{"formula": "elementary step AlH(CH₃)₂Cl* + NiCl* → AlH(CH₃)Cl* + Ni(CH₃)Cl* on Al-terminated NiAl(100)", "xc": "optB88-vdW//rev-vdW-DF2", "remark": "the same calculation in rev-vdW-DF2 missed its lab check; a bond is so stretched that an adsorbate may be little more than its pieces", "activation energy relative to the separately adsorbed reactants [eV]": 0.55}